First-principles data

compound & space group & case & theory & remark & result \\
\hline
TlGa2AsSe6 & P1 & - & r2SCAN+rVV10 & - & atomic volume 26.6 Å³ per atom \\
W(PO4)N & Cmc21 & - & PBEsol & - & calculated VBM–CBM gap 1.49 eV \\
MnCoAs & Pnma & - & r2SCAN & - & theoretical density 7.87 g/cm3; decomposition energy ΔEd (compound minus competing phases) 37 meV per atom; cohesive energy 3.90 eV per atom; total DOS at the Fermi energy 0.26 per eV per atom \\
Bi4Re2O13 & Pc & - & r2SCAN+rVV10 & without LO-TO splitting & highest-frequency Γ mode without LO–TO splitting 1000 cm^-1 \\
herzenbergite (SnS) & - & - & r2SCAN with independent particles and vdW-DF3-opt2's gap, where absorption reaches 1 per μm & by direct transitions alone, 0.29 eV above the indirect gap & E(α = 1 μm⁻¹) 1.08 eV \\
HgScO2 & R-3m & - & r2SCAN+rVV10, for the best-conducting or the mean polarisation & - & interband onset energy (interband ε₂ = 1, best-conducting or average polarisation) 2.31 eV; energy of the first plasmon for the polarisation of highest conductivity or averaged over polarisations 1.38 eV \\
SrHgSn2O6 & Pmn21 & temperature: 300 & Boltzmann equation in r2SCAN & - & r²SCAN-calculated mean κph at 300 K 1.68 W/mK \\
rhombohedral LaOF & R-3m & - & r2SCAN & - & net magnetization 0.00 μ_B/atom \\